Simulation summary

[RPBE on rescaled r2SCAN geometries] VSi2 (vanadium disilicide) (P6222), H_{i} migration (remark: not checked against measurements): classical energy barrier to three-dimensional migration (no ZPE) = 0.49 eV, energy barrier to diffusion in 3D with zero-point vibrational energy from r2SCAN = 0.48 eV
[RPBE on rescaled r2SCAN geometries] NiSi (nickel monosilicide) (Pnma), F_{i} migration, the diffusing fluorine pushes a host silicon atom off its site and takes its place along the way (remark: not checked against measurements): classical energy barrier to three-dimensional migration (no ZPE) = 0.72 eV, energy barrier to diffusion in 3D with zero-point vibrational energy from r2SCAN = 0.68 eV
[r2SCAN+rVV10 on rescaled r2SCAN geometries] PtAl2 (Fm-3m), H migration by the interstitial mechanism (remark: not checked against measurements): classical energy barrier to three-dimensional migration (no ZPE) = 0.24 eV
[RPBE on rescaled r2SCAN geometries] Mo (molybdenum) (Im-3m), S_{i} migration (remark: not checked against measurements; the barrier differs much at the rougher settings that chose the path): classical energy barrier to three-dimensional migration (no ZPE) = 0.23 eV, energy barrier to diffusion in 3D with zero-point vibrational energy from r2SCAN = 0.21 eV
[PBEsol on rescaled r2SCAN geometries] V (Im-3m), C migration by the interstitial mechanism (remark: the same calculation in r2SCAN missed its lab check on diffusivities; run without spin, though r2SCAN would give the crystal moments): classical energy barrier to three-dimensional migration (no ZPE) = 1.15 eV, energy barrier to diffusion in 3D with zero-point vibrational energy from r2SCAN = 1.11 eV
[PBEsol on rescaled r2SCAN geometries] TiSi2 (titanium disilicide) (Fddd), Cl_{i} migration, in its equilibrium configuration Cl kicks out a host Si atom and occupies its site (remark: not checked against measurements): classical energy barrier to three-dimensional migration (no ZPE) = 1.39 eV, energy barrier to diffusion in 3D with zero-point vibrational energy from r2SCAN = 1.38 eV
[r2SCAN] Ni3Si (trinickel silicide) (Pm-3m), B_{i} migration (remark: not checked against measurements): classical energy barrier to three-dimensional migration (no ZPE) = 1.48 eV, migration energy for three-dimensional diffusion including zero-point energy = 1.44 eV
[PBEsol on rescaled r2SCAN geometries] Rh (rhodium metal) (Fm-3m), S_{i} migration (remark: not checked against measurements; the small cell strains the saddle, raising its energy): classical energy barrier to three-dimensional migration (no ZPE) = 1.99 eV, energy barrier to diffusion in 3D with zero-point vibrational energy from r2SCAN = 1.97 eV
[PBEsol on rescaled r2SCAN geometries] RhAl (rhodium aluminide) (Pm-3m), C_{i} migration (remark: not checked against measurements): classical energy barrier to three-dimensional migration (no ZPE) = 0.43 eV, energy barrier to diffusion in 3D with zero-point vibrational energy from r2SCAN = 0.39 eV
[r2SCAN] CuAl2 (copper dialuminide) (I4/mcm), S_{i} migration (remark: not checked against measurements): classical energy barrier to three-dimensional migration (no ZPE) = 2.14 eV, migration energy for three-dimensional diffusion including zero-point energy = 2.12 eV
[r2SCAN] OsAl (Pm-3m), C migration by the interstitial mechanism (remark: not checked against measurements): classical energy barrier to three-dimensional migration (no ZPE) = 1.80 eV, migration energy for three-dimensional diffusion including zero-point energy = 1.77 eV
[RPBE on rescaled r2SCAN geometries] Ta (tantalum metal) (Im-3m), Cl_{i} migration (remark: not checked against measurements): classical energy barrier to three-dimensional migration (no ZPE) = 0.95 eV, energy barrier to diffusion in 3D with zero-point vibrational energy from r2SCAN = 0.94 eV
[RPBE] Ni (nickel) (Fm-3m), O_{i} migration, FM (remark: this method missed its lab check on diffusivities): classical energy barrier to three-dimensional migration (no ZPE) = 0.61 eV, migration energy for three-dimensional diffusion including zero-point energy = 0.61 eV
[r2SCAN] Ru (ruthenium metal) (P63/mmc), N_{i} migration (remark: this method missed its lab check on diffusivities): classical energy barrier to three-dimensional migration (no ZPE) = 1.21 eV, migration energy for three-dimensional diffusion including zero-point energy = 1.21 eV
[RPBE on rescaled r2SCAN geometries] Pd2Si (P-62m), H migration by the interstitial mechanism (remark: not checked against measurements): classical energy barrier to three-dimensional migration (no ZPE) = 0.43 eV, energy barrier to diffusion in 3D with zero-point vibrational energy from r2SCAN = 0.42 eV
[r2SCAN+rVV10 on rescaled r2SCAN geometries] WC (P-6m2), O migration by the interstitial mechanism (remark: not checked against measurements; a lower path may have been missed): classical energy barrier to three-dimensional migration (no ZPE) = 2.90 eV, energy barrier to diffusion in 3D with zero-point vibrational energy from r2SCAN = 2.85 eV